DFT results

Calculations on zinc-blende GaN [F-43m] (+2.4% uniaxial strain along [001]) with LDA yield an elastic strain energy of 3.621 meV atom⁻¹ and a uniaxial stress (tension positive) of 4.462 GPa.
Calculations on CaMg2Bi2 [P-3m1, trigonal] (+3% uniaxial strain along [0001], other dimensions held) with HSE06@PBE yield a calculated min. direct gap of 1.066 eV.